Computed values

Formula, Symmetry, Functional, Plasma energy [eV], Root mean square Fermi speed [×10⁶ m/s], States of both spins at Fermi level [per eV per atom], Electron phonon coupling lambda, Transport electron phonon coupling, Phonon energy below which half of the transport coupling lies [meV]
B11 AgTi, P4/nmm, DFT (r2SCAN), 4.4, 0.63, 0.33, 0.17, 0.18, 16